First-principles data

| Crystal | Symmetry | System | Functional | Remark | Result |
|---|---|---|---|---|---|
| CaAu$_{2}$ | Imma | grain-boundary-free, perfectly rough surfaces (p = 0), orientationally averaged | PBEsol + a Boltzmann size-effect model | not checked against measurements; its bulk resistivity comes from a calculation that missed its lab check | square-wire resistivity at 295 K (5 nm wide) 44.2 μΩ cm; square-wire resistivity at 295 K (10 nm wide) 27.7 μΩ cm; square-wire resistivity at 295 K (20 nm wide) 19.3 μΩ cm; square-wire resistivity at 295 K (50 nm wide) 14.3 μΩ cm |
| WPt2 | Immm | (100) top surface, current in that plane and perpendicular to [010], single crystal with fully diffuse surfaces | r2SCAN + a Boltzmann size-effect model | not checked against measurements; its bulk resistivity comes from a calculation that missed its lab check | square-wire resistivity at 295 K (5 nm wide) 86.3 μΩ cm; square-wire resistivity at 295 K (10 nm wide) 62.0 μΩ cm; square-wire resistivity at 295 K (20 nm wide) 49.6 μΩ cm |
| MoCo$_{2}$B$_{4}$ | Immm | (110) surface orientation, in-plane transport direction orthogonal to [1$\bar{1}$0], no grain boundaries, purely diffuse surface scattering | r2SCAN + a Boltzmann size-effect model | not checked against measurements; its bulk resistivity comes from a calculation that missed its lab check | square-wire resistivity at 295 K (5 nm wide) 65.5 μΩ cm; square-wire resistivity at 295 K (10 nm wide) 40.5 μΩ cm; square-wire resistivity at 295 K (20 nm wide) 27.7 μΩ cm |